amorphous In-Ga-Zn oxide (In:Ga:Zn = 3:2:1), O atom (neighbours Ga at 1.83 Å (which has 4 O), In at 2.18 Å (5 O), In at 2.21 Å (5 O); 2.43 Å from the defect) at interstitial H (charge -1; as H on metal; nearest metals Ga at 1.6 Å, In at 2.5 Å, In at 2.7 Å, Ga at 3.2 Å and Ga at 3.3 Å) | LAK ΔSCF on r2SCAN geometries (remark: not checked against measurements; a learned potential made the glass; usually not the lowest form at this charge; includes a lasting rearrangement of the glass; without the cell's charged background, about 0.2 eV higher per unit of positive charge) | EB(O 1s) − ⟨EB(O 1s, defect-free film)⟩ 0.03 eV
a-InGaO (In:Ga = 1:1), O atom (neighbours Ga at 1.90 Å (which has 5 O), In at 2.20 Å (5 O), In at 2.23 Å (6 O), In at 2.34 Å (5 O); 3.64 Å from the defect) at an O vacancy holding one H (charge -1; as H on metal; the missing O was bonded to 1 In and 2 Ga; nearest metals Ga at 1.9 Å, Ga at 2.0 Å, In at 2.2 Å, In at 3.1 Å and Ga at 3.2 Å) | LAK ΔSCF on r2SCAN geometries (remark: not checked against measurements; a learned potential made the glass; it may ionize in a larger cell; metals trap two of the electrons, and in HSE06 such forms are almost never as stable as charge +1; without the cell's charged background, about 0.2 eV higher per unit of positive charge) | EB(O 1s) − ⟨EB(O 1s, defect-free film)⟩ -0.56 eV
amorphous InGaZn4O7 with an amorphous Al2O3 overlayer, O atom (bonded to 3 Al at 1.76 to 1.80 Å; 1.9 Å into the amorphous Al2O3 from the interface) in a stack | PBEsol ΔSCF on HSE06 geometries (remark: atoms' shifts narrowly missed their lab check; one small model of the interface; includes this model's interface dipole) | ΔEB(O 1s) referenced to the average line position inside the a-InGaZn4O7 layer 1.27 eV | O 1s binding-energy shift in the initial-state approximation, referenced to the mean line inside the amorphous InGaZn4O7 layer -0.27 eV | O 1s final-state shift vs. the mean BE inside the a-InGaZn4O7 layer 1.54 eV
amorphous In2O3, O atom (of those within 4 Å) whose 1s level changes most at an O vacancy (charge +2) | LAK ΔSCF on r2SCAN geometries (remark: not checked against measurements; a learned potential made the glass; without the cell's charged background, about 0.2 eV higher per unit of positive charge; some sites aren't minima in HSE06; some sites include a lasting rearrangement of the glass) | O 1s ⟨ΔEb⟩ over 16 sites (zero at the mean O binding energy of the film without defects) 0.34 eV | ΔBE(O 1s) relative to the O mean in the defect-free film (min of 16 sites) -0.51 eV | XPS binding-energy shift of O 1s from the oxygen average in the defect-free film (highest value among 16 sites) 1.08 eV | average O 1s binding energy shift of the 9 O atoms coordinated by 3 In, with respect to the O average in the defect-free film 0.11 eV | average O 1s binding energy shift of the 7 O atoms coordinated by 4 In, with respect to the O average in the defect-free film 0.64 eV
wurtzite ZnO in P6_3mc, complex of Ag at the Zn position and an O vacancy, charge -1, atom: O with 3 Zn at 1.93 to 1.94 Å and 1 Ag at 2.36 Å, 2.4 Å from the defect | r2SCAN ΔSCF (remark: such values missed their lab check) | O 1s core-level shift relative to the perfect crystal -1.06 eV | initial-state contribution to the O 1s core-level shift relative to the perfect crystal -0.94 eV | final-state contribution to the O 1s core-level shift relative to the perfect crystal -0.12 eV
α-cristobalite SiO2(101) with 4.9 Q³ silanols/nm², O atom (in C2H8AlHfO3; bonded to H and Hf; accepting an H bond from O) of the adsorbed product of the step Hf-O-H* + AlMe3 → Hf-O-AlMe2* + CH4 (earlier: HfCl4 binds at O-H and loses Cl as HCl, then H2O replaces the grafted group's Cl with OH, releasing HCl (three times)), surface coverage 0.61 nm⁻² | HSE06 ΔSCF on r2SCAN+rVV10 geometries (remark: not checked against measurements; the product may have lower forms) | XPS chemical shift of O 1s vs. O bonded to 2 H in H2O(g) -1.98 eV
amorphous InGaZnO4 with an amorphous HfO2 overlayer, O atom (bonded to 3 In at 2.07 to 2.18 Å; 2.2 Å from the defect's centre; 4.3 Å into the amorphous InGaZnO4 from the interface) at an O vacancy (charge +2; 5.2 Å into the amorphous InGaZnO4 from the interface) in a stack | r2SCAN ΔSCF on HSE06 geometries (remark: atoms' shifts narrowly missed their lab check; one small model of the interface; includes a wider rearrangement of the stack; atoms move off their sites) | O 1s CLS vs. the same atom with the defect absent 0.35 eV
amorphous HfO2 layer between (001)-oriented TiN electrodes, O atom (bonded to 2 Hf at 1.99 to 2.11 Å and 1 Ti at 2.11 Å; 2.1 Å into the amorphous HfO2 from the electrode's outer plane) in a stack | LAK ΔSCF on r2SCAN geometries (remark: atoms' shifts narrowly missed their lab check; one small model of the interface; the stack has a lower, rebuilt form; the shift's zero is unsure by a few tenths of an eV) | O 1s peak shift toward higher binding energy from the average position in a-HfO2 at 3 to 5.5 Å from the metal surface -0.67 eV
bare Ru(0001) surface, O atom (bonded to H and C, and to Ru of the surface; donating an H bond to O) of intact adsorbed hexafluoroacetylacetone (enol), surface coverage 0.99 nm⁻² | RPBE ΔSCF on r2SCAN+rVV10 geometries (remark: not checked against measurements) | core-level O 1s binding-energy shift (relative to O bonded to H and C in gaseous Hhfac, after adding the adsorbate-free surface's work function) -3.02 eV
m-phase ZrO2(010) film between TiN(001) contacts with 5.5 added oxygen atoms per square nanometer, O atom (bonded to 1 Al at 1.85 Å and 3 Zr at 2.27 to 2.29 Å; bonded to the added Al; 4.4 Å into the monoclinic ZrO2(010) from the electrode's outer plane) at Al on Zr's site (3.4 Å into the monoclinic ZrO2(010) from the electrode's outer plane) in a stack | LAK ΔSCF on r2SCAN geometries (remark: atoms' shifts narrowly missed their lab check; one small model of the interface; includes a wider rearrangement of the stack; atoms move off their sites; the shift's zero is unsure by a few tenths of an eV) | O 1s binding energy minus its mean over atoms 3 to 5.5 Å from the metal in monoclinic ZrO2(010) without the defect 0.46 eV
amorphous phase of In-Ga-Zn-O with 4:1:1 cation stoichiometry, O atom (neighbours Ga at 1.93 Å (which has 5 O), In at 2.12 Å (6 O), In at 2.27 Å (6 O), In at 2.58 Å (6 O); 2.44 Å from the defect) at interstitial H (charge -1; as H on metal; nearest metals In at 1.9 Å, In at 2.2 Å, In at 2.5 Å, In at 2.6 Å and Zn at 3.2 Å) | LAK ΔSCF on r2SCAN geometries (remark: not checked against measurements; a learned potential made the glass; usually not the lowest form at this charge; includes a lasting rearrangement of the glass; without the cell's charged background, about 0.2 eV higher per unit of positive charge) | EB(O 1s) − ⟨EB(O 1s, defect-free film)⟩ -0.53 eV
Al2SiO5/GaN(0001) interface, O atom (bonded to 3 Al at 1.74 to 1.94 Å; 1.3 Å into the amorphous Al2SiO5 from the interface at the N face (000-1) of GaN) in a stack | HSE06 ΔSCF (remark: atoms' shifts narrowly missed their lab check; one small model of the interface) | ΔEB(O 1s) referenced to the average line position inside the a-Al2SiO5 layer -0.09 eV
a-HfO2 on monolayer WS2, O atom (bonded to 2 Hf at 1.94 to 1.99 Å with an angle of 110°; 0.0 Å from the defect's centre; 1.2 Å into the amorphous HfO2 from the interface) at an O dangling bond (backed by two Hf) (charge -1; 1.2 Å into the amorphous HfO2 from the interface) in a stack | r2SCAN ΔSCF on HSE06+D3(BJ) geometries (remark: atoms' shifts narrowly missed their lab check; one small model of the interface) | O 1s binding energy shift relative to the average inside the defect-free amorphous HfO2 -0.93 eV
amorphous InGaZnO4 of low density (5.24 g/cm³), O atom (of a hydroxyl; neighbours Zn at 2.05 Å (which has 5 O), In at 2.15 Å (6 O); H at 0.971 Å; 0.97 Å from the defect) at interstitial H (charge -1; as a hydroxyl; nearest metals Zn at 2.7 Å, In at 2.7 Å, Ga at 3.0 Å, Ga at 3.1 Å and In at 3.2 Å) | LAK ΔSCF on r2SCAN geometries (remark: a learned potential made the glass; metals trap two of the electrons, and in HSE06 such forms are almost never as stable as charge +1; includes a lasting rearrangement of the glass; without the cell's charged background, about 0.2 eV higher per unit of positive charge) | EB(O 1s) − ⟨EB(O 1s, defect-free film)⟩ 0.58 eV
amorphous Al2O3 with an amorphous HfO2 overlayer, O atom (bonded to 1 Al at 1.83 Å and 2 Hf at 2.06 to 2.12 Å; 1.6 Å from the defect's centre; 1.3 Å into the amorphous HfO2 from the interface) at an O vacancy (charge +2; 1.7 Å into the amorphous HfO2 from the interface) in a stack | PBEsol ΔSCF on HSE06 geometries (remark: atoms' shifts narrowly missed their lab check; one small model of the interface; includes a wider rearrangement of the stack) | O 1s CLS vs. the same atom with the defect absent 0.31 eV | initial-state part of the defect-induced O 1s BE shift (same atom, with vs. without the defect) 0.34 eV | screening part of the defect-induced O 1s core-level shift (same atom, with vs. without the defect) -0.03 eV
hydroxyl-covered monoclinic HfO2(-111) with OH densities of 2.3 nm⁻² (terminal) and 2.3 nm⁻² (bridging), O atom (bonded to C and Si; accepting an H bond from O) of intact adsorbed Si(nPr)(OMe)3, surface coverage 0.76 nm⁻² | HSE06 ΔSCF on r2SCAN+rVV10 geometries (remark: not checked against measurements) | core-level O 1s binding-energy shift (relative to O bonded to C and Si in gaseous Si(nPr)(OMe)3) -0.52 eV